{"compound": "SrYAuSi3", "space_group": "Fmmm", "method": "r2SCAN", "states at the Fermi level per eV per atom of its element (Sr 4d)": 0.43, "states at the Fermi level per eV per atom of its element (Y 4d)": 0.96, "states at the Fermi level per eV per atom of its element (Au 5d)": 0.083, "states at the Fermi level per eV per atom of its element (Si 3p)": 0.16}
{"compound": "Mg6ZnCoO8", "space_group": "P4/mmm", "method": "r²SCAN+U", "mean Bader charge (Mg) [e]": 1.75, "mean Bader charge (Zn) [e]": 1.31, "mean Bader charge (Co) [e]": 1.33, "mean Bader charge (O) [e]": -1.64}